Computed values

Q: What does ωB97M-V/SMD//B3LYP-D4 with 12 explicit outer waters give for the aqueous half-reaction [Ir(NH3)2(H2O)4]⁴⁺ + e⁻ ⇌ [Ir(NH3)2(H2O)4]³⁺ (remark: the method's mean absolute error on like measurements is 0.19 V; a ligand is largely a radical, so the oxidation state is only formal)?
A: The standard reduction potential E° versus the standard hydrogen electrode is 3.64 V.

Task: estimate the transition-state theory on r²SCAN+rVV10 result for the reaction O-H* + PCl3 → O-PCl2* + HCl on a-SiO<sub>2</sub> slab with 4.1 surface OH per nm² (at a gas pressure of 10 Pa, in a 1.45 nm² simulation cell) (remark: not checked against measurements; one patch of a glass that a learned potential made; the slab has a lower form).
Answer: −k<sub>B</sub> d ln k<sub>des</sub>/d(1/T) of the gaseous product at 250 °C 0.31 eV, log10(A<sub>des</sub> / s⁻¹) for the gaseous product at 250 °C 15.2 and log10 k in s⁻¹ for the product desorption step at 250 °C 12.2

Task: estimate the HSE06 on r²SCAN+rVV10 geometries result for wurtzite Al0.75Sc0.25N with Ge on 12.5% of the cation sites and compensating vacancies on 4.17% of the cation sites (stress-free, one quasi-random Al28Sc12Ge6N48 cell, uniform polarization reversal through the layered hexagonal structure) (remark: not checked against measurements).
Answer: ΔE<sub>sw</sub> (switching barrier) 154.8 meV per formula unit

Q: What does RPBE-D3//r²SCAN+rVV10 give for B<sub>2</sub>H<sub>6</sub> on an a-HfO<sub>2</sub> surface with an OH density of 6.7 nm⁻² (0.84 intact molecules per nm²) (remark: not checked against measurements; one small patch, and a learned potential made the glass)?
A: The adsorption energy (negative if bound) is -0.56 eV.

Q: What does r²SCAN + spin-orbit coupling + Boltzmann transport with a constant mean free path give for L12 NbIr<sub>3</sub> (cell and coordinates from the r²SCAN meta-GGA) (remark: the same calculation in r2SCAN missed its lab check)?
A: The ordinary low-field Hall coefficient R<sub>H</sub> at 295 K (negative for electrons) is 0.686 ×10⁻¹⁰ m³/C.

Q: What does ωB97M-V//ωB97X-D3(BJ) give for gaseous WF6(PMe3) (name: hexafluoro(trimethylphosphine)tungsten)?
A: The r<sub>rms</sub> of the orbital vacated on vertical ionisation is 2.0 angstrom.

Q: What does rev-vdW-DF2 give for BH<sub>2</sub>OH(ads) → BHOH(ads) + H(ads) on the Mo(110) surface (remark: not checked against measurements)?
A: The reaction energy with each species adsorbed separately is -0.05 eV.

Task: estimate the r²SCAN+rVV10 result for Ti-doped polar orthorhombic Hf<sub>0.5</sub>Zr<sub>0.5</sub>O<sub>2</sub> (Pca2₁) with Ti on 6.25% of cation sites ((111) film, in-plane biaxial strain -2%, a single quasi-random Hf<sub>15</sub>Zr<sub>15</sub>Ti<sub>2</sub>O<sub>64</sub> configuration).
Answer: CN_eff(Ti) 6.2, average bond distance of Ti to its bonded neighbors 2.018 angstrom, CN_eff(Hf) 6.8, average bond distance of Hf to its bonded neighbors 2.116 angstrom, CN_eff(Zr) 6.8 and average bond distance of Zr to its bonded neighbors 2.128 angstrom

Task: estimate the ωB97M-V//ωB97X-D3(BJ) result for gaseous Zr(MeCp)⁻ (triplet, anion of: (methylcyclopentadienyl)zirconium) (remark: the singlet is spin-contaminated, so the true gap is probably about twice this; spin-contaminated).
Answer: E(singlet) − E(triplet) 0.29 eV

Q: What does RPBE//rev-vdW-DF2 give for the reaction RuHF4* → RuF4* + H* on Al-terminated RuAl(100) (remark: this method puts whole depositions too far uphill)?
A: The reaction energy with each species adsorbed separately is -0.25 eV.

Task: estimate the rev-vdW-DF2 on r²SCAN+rVV10 geometries result for the reaction Si-CH3 + NH3 → Si-NH2 + CH4 of one molecule with one Si-CH3 bond in hydrogenated amorphous SiCN with 39 atomic percent hydrogen (simulated as Si<sub>36</sub>N<sub>22</sub>C<sub>28</sub>H<sub>54</sub>) (a single typical 1.87 Å bond between the attacked Si (bound to 2 N, 2 C) and the leaving C (bound to 3 H, 1 Si, angles to the bond 107°, 111°, 115°)) (remark: barely checked against measurements; the glass is a bond-switching model; other bonds change too; probably about 0.2 eV too low, to judge by coupled cluster on molecules; includes the molecule's move from another atom, where it may react more easily).
Answer: reaction barrier measured from the molecule's most stable state beside the bond 1.16 eV

Task: estimate the optB88-vdW//rev-vdW-DF2 result for the reaction Mo(cyclo[CCHCHCHCHCH])* → Mo* + cyclo[CCHCHCHCHCH]* on Si-terminated hexagonal MoSi2(10-11) (remark: the same calculation in rev-vdW-DF2 missed its lab check; the saddle has no imaginary mode on a rigid slab).
Answer: energy barrier for the surface reaction from the adsorbed initial state 1.61 eV

Q: What does r²SCAN+rVV10 give for a free-standing (-101) film of 8 cation layers cut from monoclinic (P21/c) Hf0.5Zr0.5O2 (Hf and Zr in alternate planes, at +3% biaxial strain, bare) (remark: not checked against measurements)?
A: The separation of cation layers 1 and 2 (layer 1 outermost, mean of the two faces) is 1.669 angstrom, the separation of cation layers 2 and 3 (layer 1 outermost, mean of the two faces) is 1.796 angstrom, the separation of cation layers 3 and 4 (layer 1 outermost, mean of the two faces) is 1.944 angstrom and the separation of cation layers 4 and 5 (layer 1 outermost, mean of the two faces) is 1.810 angstrom.

Task: estimate the PBEsol ΔSCF on r²SCAN+rVV10 geometries result for a surface Ti atom (bonded to H and 8 Si, and to Ge of the adsorbate; level with the adsorbate-free surface's top heavy atom; one of 2 alike) beside intact adsorbed GeH4 on bare C54-TiSi2(001) (coverage 0.64 per nm²) (remark: its lab check passed, but had no case like this; the thin slab distorts; the surface is metastable, as it has a lower form; partly dissociated, with a bond stretched by over 18%; at best metastable, as a reacted form is lower).
Answer: Ti 2p3/2 CLS relative to the substrate component 0.55 eV

Task: estimate the CCSD(T)//ωB97X-D3(BJ) result for the gas-phase dissociative electron attachment e⁻ + PMe2(SMe) → PMe2⁻ + SMe (remark: not checked against measurements).
Answer: thermodynamic threshold (T = 0 K) 2.22 eV

Q: What does HSE06 on r²SCAN geometries give for a Ga atom (bonded to 4 O; 3.34 Å from the defect) at an O vacancy holding one H (charge +1; as H on metal; the missing O was bonded to 1 In and 2 Ga; nearest metals Ga at 1.9 Å, In at 2.5 Å, Ga at 2.9 Å, Ga at 2.9 Å and Ga at 3.3 Å) in non-crystalline In–Ga–Zn oxide with [In]:[Ga]:[Zn] = 1:4:1 (remark: such values missed their lab check; a learned potential made the glass)?
A: The gallium-71 quadrupolar coupling C_Q is 16.4 MHz.

Task: estimate the ωB97M-V/C-PCM//B3LYP-D4 result for the reaction of SiH(NH<sub>2</sub>)<sub>2</sub>-NHSiH<sub>3</sub> (H-rich nitride or polysilazane model cluster) with liquid water to break the Si–N bond (associative pathway in pure water, 3 extra explicit H2O) (remark: this method missed its lab check; ωB97M-V's Si-N barriers are far below those from measured etch rates).
Answer: overall free-energy barrier ΔG‡ (25 °C, largest climb from the reactants or any earlier minimum) 78.2 kJ mol⁻¹ and log10 of the pseudo-first-order Eyring rate constant per bond in s⁻¹ at 25 °C in pure water -0.9

Task: estimate the LAK on r²SCAN geometries result for a Ga atom (neighbours O at 1.83, 1.84, 1.84 and 1.92 Å; nearest metal Zn at 3.16 Å; 2.75 Å from the defect) at interstitial H (charge 0; as H on metal; nearest metals Zn at 1.8 Å, Ga at 2.7 Å, Zn at 2.8 Å, Ga at 3.1 Å and Ga at 3.2 Å) in amorphous phase of InGaZnO<sub>4</sub> (3 K/ps quench) (remark: a learned potential made the glass; the isotropic part lacks core polarization; this form is never the stable one in HSE06).
Answer: isotropic hyperfine parameter for ⁶⁹Ga -21.3 MHz, ⁶⁹Ga principal HFCC (smallest in magnitude) -20.6 MHz, principal value of A(⁶⁹Ga) with the second-largest magnitude -21.7 MHz and ⁶⁹Ga hyperfine principal value (largest in magnitude) -21.7 MHz

Task: estimate the optB88-vdW//rev-vdW-DF2 result for dissociation of adsorbed CH into C* and H* on Ni(111) (remark: not checked against measurements).
Answer: reaction energy with each species adsorbed separately 0.48 eV

Q: What does r²SCAN+rVV10//rev-vdW-DF2 give for SiI<sub>3</sub>OC(CH<sub>3</sub>)(CHC(CH<sub>3</sub>)(O))* → acac* + SiI<sub>3</sub>* on the Si-terminated NiSi<sub>2</sub>(111) surface (acac: acetylacetonate) (remark: the same calculation in rev-vdW-DF2 missed its lab check; a lower, chelated state may have been missed; only an estimate, as no saddle converged)?
A: The energy barrier for the surface reaction from the adsorbed initial state is 0.83 eV.

Task: estimate the ωB97M-V//ωB97X-D3(BJ) result for the unimolecular decomposition of the free MoOClI cation to I + MoOCl⁺ (remark: not checked against measurements).
Answer: D(0 K) 2.17 eV

Task: estimate the r²SCAN-D4//ωB97X-D3(BJ) result for the reaction HfCl<sub>3</sub>(NH<sub>3</sub>)(g) + e⁻ → HfCl<sub>2</sub>(NH<sub>3</sub>)(g) + Cl⁻(g) (remark: not checked against measurements).
Answer: thermodynamic threshold (T = 0 K) 1.92 eV

Task: estimate the ωB97M-V//ωB97X-D3(BJ) result for the gas-phase ion-pair formation e⁻ + InOI → InI⁺ + O⁻ + e⁻ (remark: not checked against measurements).
Answer: thermodynamic threshold (T = 0 K) 9.51 eV

Q: What does rev-vdW-DF2 give for W(CO)<sub>6</sub> on clean NiAl(110) (coverage 1.08 per nm², reacted: split into WC5O5 (on Al and Ni) and CO (on Ni), 1 W-C bond opened) (remark: the same calculation in r2SCAN+rVV10 missed its lab check; other products may be lower)?
A: The reactive adsorption energy E<sub>ads</sub> vs. gas-phase adsorbate (more negative = stronger binding) is -1.57 eV.